Formula, Case, Functional, Remark, Result
"freestanding (010)-oriented ZrO2 thin film 6 cation layers thick, cut from the ferroelectric orthorhombic Pca2_1 phase", "polarization along c, 2×1 in-plane cell, no adsorbates, 1 Ti-for-Zr substitutions per 54 Å² cell, dopants one cation layer below the surface", r²SCAN on r²SCAN+rVV10 geometries, not checked against measurements, energy to dissolve rutile TiO2 in the host and precipitate monoclinic ZrO2 -0.337 eV per Ti; ΔE_vac(doped) − ΔE_vac(undoped) with ΔE_vac taken as dopant-side face minus far face -0.19 eV
"substrate-free HfO2 film 6 cation layers thick, cut parallel to the (001) plane of the antipolar Pbca crystal", "indices based on a 10.0 × 5.2 × 5.0 Å cell, adsorbate-free, 1 Ti on the Hf sublattice per 52 Å² cell, dopants in the second cation plane from the surface", one-shot HSE06 on r²SCAN+rVV10 orbitals and geometries, not checked against measurements, energy to dissolve rutile TiO2 in the host and precipitate monoclinic HfO2 0.371 eV per Ti